Compound; Symmetry; Theory; Result
OsCuKCl6; C2; r2SCAN+rVV10; "magnitude of the spin contribution to the copper magnetic moment in the presence of SOC 0.39 μB; magnitude of the spin contribution to the osmium magnetic moment in the presence of SOC 0.79 μB; total spin magnetic moment with spin-orbit coupling 1.88 μB per formula unit"
VLa2N3; Immm; DFT-r2SCAN; "N 2p electron count per atom (filled states) 4.0; centre of gravity of the occupied N 2p states with respect to the Fermi energy -2.88 eV"
CsZnMnF6; Imma; r2SCAN+U; average electron effective mass 7.20 m_e
GaMg2; P-62c; DFT-r2SCAN; "intensity reflection coefficient at 450 nm 79 %; intensity reflection coefficient at 550 nm 76 %; intensity reflection coefficient at 633 nm 75 %; intensity reflection coefficient at 650 nm 74 %"